Calculated properties

According to DFT (r2SCAN), the (10-10) surface of Sc2S3 (space group R-3c) (3.7 Å film) has an ionization energy of 6.67 eV.
According to PET-MAD-S 1.6 (machine-learned potential), Sn2Au9Ca3 (space group C2/m, no. 12) (remark: doubtful: it relaxed to a cell whose proportions differ from the given one's by over 8%; without LO-TO splitting) has a highest zone-center phonon frequency of 176 cm-1.
At the DFT (r2SCAN) level, the (100) face of ordered CdSe0.5Te0.5 (space group Pmn21, no. 31) (6.7 Å thick film) shows a calculated band gap of 1.87 eV.
At the PET-OMat-S+D3(BJ) (machine-learned potential) level, Ga4In2As3Sb3 (space group P31m, no. 157) shows a lowest optical phonon at the zone centre (negative if imaginary) of 36.91 cm⁻¹.
At the DFT (r2SCAN) level, Mg2BaSi2 (space group I4/mmm, no. 139) shows a lattice constant a of 4.654 Å and a lattice constant c of 11.01 Å. Measurements on Mg2BaSi2 (I4/mmm) find a = 4.65, c = 11.09 Å (ThCr2Si2 type).
According to DFT (LDA), a neutral yttrium vacancy defect (next to 4 Pd and 4 Zn) in ZnPd2Y3 (space group P-3m1, no. 164) (calculated in a cell of 36 atoms) has a density of states within about 0.4 eV of the Fermi level of 0.732 states/eV per atom.
According to DFT (r2SCAN), CsNaPo (space group P4/nmm) has a volume of 43.3 Å³/atom.
According to r2SCAN+SOC, an arsenic atom occupying a germanium lattice site in A15 V3Ge (1/8 substitution) has a density of states within about 0.4 eV of the Fermi level of 1.150 states/eV per atom.